Calculated properties

At the r²SCAN level, an O atom (bonded to 2 Ga and 1 Zn; 3.50 Å from the defect) at interstitial H (charge -1; as a hydroxyl; nearest metals Zn at 2.3 Å, Ga at 2.4 Å, Zn at 2.6 Å, Ga at 2.7 Å and Zn at 2.7 Å) in non-crystalline InGaZnO₄ (remark: such values missed their lab check; a learned potential made the glass; the structure isn't a minimum in HSE06; it may ionize in a larger cell; metals trap two of the electrons, and in HSE06 such forms are almost never as stable as charge +1; includes a lasting rearrangement of the glass) shows a NQCC C_Q for ¹⁷O of 4.90 MHz and a η (EFG) of 0.67.